Simulation summary

We ran PBEsol on Co3Zn in Imm2 (on the lattice of Rh3Zn) and found that its D(E) averaged from about 0.2 eV below to about 0.2 eV above EF is 1.298 states/eV per atom, its average Fermi velocity is 1.889 10⁵ m/s, its spin polarization near the Fermi level is -72.12 % and its maximum local spin moment is 1.731 μB.

We ran LDA on FeAu2In in Pmmm, orthorhombic and found that its D(E) averaged from about 0.4 eV below to about 0.4 eV above EF is 0.816 states/eV per atom, its modulus of rigidity (Hill average) is 42.60 GPa, its isotropic Young's modulus in the Voigt–Reuss–Hill (VRH) scheme is 117.2 GPa, its ω_max(Γ) of the simulation cell is 183.1 1/cm, its maximum local spin moment is 2.453 μB and its E_MCA/V (easy axis positive) is 2.493 MJ/m³.